Formula, Space group, Functional, Result
monoclinic Ni2HfSe3, "P2_1/m, #11", r2SCAN+rVV10, Ni 3d orbital occupancy per atom 8.8; mean energy of the filled nickel 3d states measured from the Fermi level -2.06 eV; Hf 5d orbital occupancy per atom 3.0; Se 4p orbital occupancy per atom 4.5; mean energy of the filled selenium 4p states measured from the Fermi level -3.67 eV
tetragonal LaAl8, "I4/mmm, #139", r²SCAN, La 5d orbital occupancy per atom 2.8; mean energy of the filled lanthanum 5d states measured from the Fermi level -2.49 eV; La 4f orbital occupancy per atom 0.2; mean energy of the filled lanthanum 4f states measured from the Fermi level -1.13 eV; Al 3p orbital occupancy per atom 2.0; mean energy of the filled aluminum 3p states measured from the Fermi level -4.05 eV
triclinic C10H8N6O7, "P-1, #2", r2SCAN+rVV10, N 2p orbital occupancy per atom 2.7; mean energy of the filled nitrogen 2p states measured from the valence band edge -6.26 eV
tetragonal TaPdGa, "I4mm, #107", r²SCAN, Ga 4p orbital occupancy per atom 2.3; mean energy of the filled gallium 4p states measured from the Fermi level -4.18 eV
V3W3Cr2, Immm, r²SCAN, V 3d orbital occupancy per atom 3.9; mean energy of the filled vanadium 3d states measured from the Fermi level -1.62 eV; W 5d orbital occupancy per atom 5.0; mean energy of the filled tungsten 5d states measured from the Fermi level -2.55 eV; Cr 3d orbital occupancy per atom 5.2; mean energy of the filled chromium 3d states measured from the Fermi level -1.78 eV
monoclinic Ag2NiCr2Se6, "C2/m, #12", r²SCAN, Se 4p orbital occupancy per atom 4.6; mean energy of the filled selenium 4p states measured from the Fermi level -3.26 eV
monoclinic C5H7BClNO2, "Pc, #7", r2SCAN+rVV10, O 2p orbital occupancy per atom 4.9; mean energy of the filled oxygen 2p states measured from the valence band edge -3.38 eV; N 2p orbital occupancy per atom 3.5; mean energy of the filled nitrogen 2p states measured from the valence band edge -6.30 eV; Cl 3p orbital occupancy per atom 5.6; mean energy of the filled chlorine 3p states measured from the valence band edge -0.21 eV
triclinic V4O5F7, "P1, #1", r2SCAN+U, V 3d orbital occupancy per atom 2.8; mean energy of the filled vanadium 3d states measured from the valence band edge -3.76 eV; O 2p orbital occupancy per atom 4.6; mean energy of the filled oxygen 2p states measured from the valence band edge -3.53 eV; F 2p orbital occupancy per atom 5.6; mean energy of the filled fluorine 2p states measured from the valence band edge -4.54 eV
tetragonal LiPaPN, "P4/nmm, #129", r²SCAN, Pa 6d orbital occupancy per atom 2.1; mean energy of the filled protactinium 6d states measured from the valence band edge -4.17 eV; Pa 5f orbital occupancy per atom 1.6; mean energy of the filled protactinium 5f states measured from the valence band edge -2.38 eV; P 3p orbital occupancy per atom 4.1; mean energy of the filled phosphorus 3p states measured from the valence band edge -2.02 eV
vaterite CaCO3, C2/c, r²SCAN, C 2p orbital occupancy per atom 1.4; mean energy of the filled carbon 2p states measured from the valence band edge -5.84 eV; O 2p orbital occupancy per atom 4.9; mean energy of the filled oxygen 2p states measured from the valence band edge -3.00 eV
monoclinic KBN2H6, "P2_1, #4", r2SCAN+rVV10, H 1s orbital occupancy per atom 0.7; mean energy of the filled hydrogen 1s states measured from the valence band edge -4.35 eV
rhombohedral RbTl2AlF6, "R-3m, #166", r²SCAN, Rb 4p orbital occupancy per atom 6.0; mean energy of the filled rubidium 4p states measured from the valence band edge -7.99 eV; Tl 6s orbital occupancy per atom 1.8; mean energy of the filled thallium 6s states measured from the valence band edge -1.78 eV; Tl 6p orbital occupancy per atom 0.4; mean energy of the filled thallium 6p states measured from the valence band edge -2.51 eV
ZrNbTe3, C2/m, r2SCAN+rVV10, Te 5p orbital occupancy per atom 4.3; mean energy of the filled tellurium 5p states measured from the Fermi level -3.67 eV
CaBiAuSe3, P21/m, r2SCAN+rVV10, Bi 6s orbital occupancy per atom 1.9; mean energy of the filled bismuth 6s states measured from the Fermi level -10.84 eV; Bi 6p orbital occupancy per atom 2.4; Au 5d orbital occupancy per atom 9.6; mean energy of the filled gold 5d states measured from the Fermi level -4.51 eV; Se 4p orbital occupancy per atom 4.8
tetragonal Ca2MnRh4As3, "P-4m2, #115", r²SCAN, Mn 3d orbital occupancy per atom 5.6; mean energy of the filled manganese 3d states measured from the Fermi level -2.99 eV; Rh 4d orbital occupancy per atom 8.4; mean energy of the filled rhodium 4d states measured from the Fermi level -2.86 eV; As 4s orbital occupancy per atom 1.6; mean energy of the filled arsenic 4s states measured from the Fermi level -12.10 eV
SrNi2GeN, Cmcm, r²SCAN, Ni 3d orbital occupancy per atom 8.7; mean energy of the filled nickel 3d states measured from the Fermi level -2.41 eV; Ge 4s orbital occupancy per atom 1.6; mean energy of the filled germanium 4s states measured from the Fermi level -9.32 eV; Ge 4p orbital occupancy per atom 3.3; mean energy of the filled germanium 4p states measured from the Fermi level -3.45 eV